{"compound": "CCHCHC(C)CHC* dissociation into CCHCHCCHC* and C* on Ir(111)", "method": "rev-vdW-DF2", "remark": "this method missed its lab check; the saddle is mainly another motion than the bond's breaking", "activation barrier from the adsorbed reactant [eV]": 1.46}